Si (Fd-3m) with Tl on 1.56% of the Si sites (7.7×10²⁰ cm⁻³), periodic array of neutral dopants, at the undoped r2SCAN lattice, no spin-orbit coupling; LAK on r2SCAN geometries (remark: not checked against measurements; the mass is rough, as the band is strongly mixed); band velocity at EF normalised to the undoped value after correction for band folding by the dopant array: 0.95
4H polytype of SiC (P6₃mc) in which boron occupies 1.56% of the silicon sites (7.6×10²⁰ dopants per cm³), periodic array of neutral dopants, site beside 4 C (hexagonal), at the undoped r2SCAN lattice, site symmetry 3m, no spin-orbit coupling; LAK on r2SCAN geometries (remark: not checked against measurements; another form is close in energy, and other methods may prefer it); band velocity at EF normalised to the undoped value after correction for band folding by the dopant array: 1; band-unfolding weight on the Fermi surface: 87 %; B-projected weight of the band at EF: 1.5 %; fraction of the band on the replaced host atom prior to doping, at the Fermi surface: 0.4 %
monoclinic β polymorph of Ga2O3 (C2/m) with Ga-site Ge doping (site fraction 8.33%, dopant density 3.2×10²¹/cm³), periodic array of neutral dopants, site beside 4 O, at the undoped r2SCAN lattice, site symmetry m, no spin-orbit coupling; LAK on r2SCAN geometries (remark: not checked against measurements; another form is close in energy, and other methods may prefer it); band velocity at EF normalised to the undoped value after correction for band folding by the dopant array: 1.04; band-unfolding weight on the Fermi surface: 82 %; Ge-projected weight of the band at EF: 15 %; fraction of the band on the replaced host atom prior to doping, at the Fermi surface: 3.8 %
4H-SiC (P63mc) doped with arsenic to 1.3×10²¹ cm⁻³ (2.78% of the silicon sites), periodic array of neutral dopants, site beside 4 C (quasi-cubic), at the undoped r2SCAN lattice, site symmetry 3m, no spin-orbit coupling; r2SCAN meta-GGA (remark: not checked against measurements; another form is close in energy, and other methods may prefer it); band velocity at EF normalised to the undoped value after correction for band folding by the dopant array: 0.97; band-unfolding weight on the Fermi surface: 93 %; As-projected weight of the band at EF: 6.8 %; fraction of the band on the replaced host atom prior to doping, at the Fermi surface: 1.9 %